Computed values

| compound | experiment | functional | E_form [eV per atom] |
|---|---|---|---|
| rock-salt mercury sulfide | HgS (phase not stated): formation enthalpy = -58.2 kJ/mol, or -0.302 eV/atom (298 K) | r2SCAN | -0.1 |